{"compound": "ClRhS", "space_group": "No. 186", "method": "r²SCAN", "calculated band gap [eV]": 1.65}
{"compound": "FeRhO2(SO4)", "space_group": "P21/c", "method": "r2SCAN+U+rVV10", "maximum local magnetic moment [μ_B]": 3.78, "saturation magnetization [T]": 0.00, "ferromagnetic stabilization energy relative to the lowest competing magnetic order [meV per magnetic atom]": -92}
{"compound": "CaRuSb2Te6", "space_group": "Pmn21", "method": "r²SCAN", "formation energy per atom [eV per atom]": -0.48}
{"compound": "PX-phase O3PbTi", "method": "r²SCAN", "calculated minimum direct energy gap [eV]": 2.64}
{"compound": "AgAlCd2O4", "space_group": "No. 121", "method": "r²SCAN", "formation energy per atom [eV per atom]": -1.63}
{"compound": "Co2GeO5", "space_group": "C2", "system": "no spin", "method": "r2SCAN+U", "calculated minimum direct energy gap [eV]": 2.27}
{"compound": "Ga4O3", "space_group": "No. 1", "method": "r²SCAN", "magnetic moment [Bohr magnetons per atom]": 0.00}
{"compound": "Sc2InN3", "space_group": "P-3m1", "method": "r²SCAN", "formation energy per atom [eV per atom]": -1.42}